{"formula": "ZrAl₃", "sg": "I4/mmm", "case": "suspended 0.96 nm diameter [110]-oriented nanowire, D023 structure, 24 atoms per repeat, as Al18Zr6, 300 K, current along the wire, by projection on atomic spheres", "xc": "r2SCAN", "remark": "magnetic here, unlike the bulk, perhaps spuriously; functionals differ widely on its moments; another spin state competes", "share of the ballistic conductance (on the undercoordinated atoms) [%]": 87.0}
{"formula": "Ir", "sg": "Fm-3m", "case": "free-standing 0.68 nm thick (110) film, 5 atomic layers, 300 K, current along [1-10], by projection on atomic spheres", "xc": "r2SCAN", "remark": "magnetic here, unlike the bulk, perhaps spuriously; functionals differ widely on its moments", "share of the ballistic conductance (layer 4 from the top) [%]": 19.3, "share of the ballistic conductance (layer 5 from the top) [%]": 22.5}
{"formula": "MoSi2", "sg": "I4/mmm", "case": "free-standing 2.94 nm thick (110) film, 13 atomic layers, with 5.6 O atoms/nm² adsorbed in an ordered layer on the top face, 300 K, current along [1-1-1], by projection on atomic spheres", "xc": "r2SCAN", "share of the ballistic conductance (on the adsorbed O) [%]": 2.1, "share of the ballistic conductance (layer 1 from the top, Mo/Si) [%]": 18.9, "share of the ballistic conductance (layer 2 from the top, Mo/Si) [%]": 5.9, "share of the ballistic conductance (layer 3 from the top, Mo/Si) [%]": 4.6, "share of the ballistic conductance (layer 4 from the top, Mo/Si) [%]": 4.5, "share of the ballistic conductance (layer 5 from the top, Mo/Si) [%]": 4.1}
{"formula": "RuAl", "sg": "Pm-3m", "case": "free-standing 1.04 nm thick (100) film, 7 atomic layers, both faces Al-terminated, with 5.6 Cl atoms/nm² adsorbed in an ordered layer on the top face, 300 K, current along [010], by projection on atomic spheres", "xc": "r2SCAN", "share of the ballistic conductance (on the adsorbed Cl) [%]": 0.8}
{"formula": "Al₂Au", "sg": "Fm3̄m", "case": "freestanding 1.7 nm thick membrane with (100) surface orientation, made, 11 atomic layers, both faces Al-terminated, 300 K, current along [011], by projection on atomic spheres", "xc": "r2SCAN", "share of the ballistic conductance (layer 1 from the top, Al) [%]": 11.2, "share of the ballistic conductance (layer 2 from the top, Au) [%]": 10.8, "share of the ballistic conductance (layer 3 from the top, Al) [%]": 6.6, "share of the ballistic conductance (layer 4 from the top, Au) [%]": 10.4, "share of the ballistic conductance (layer 5 from the top, Al) [%]": 5.9, "share of the ballistic conductance (layer 6 from the top, Au) [%]": 10.2}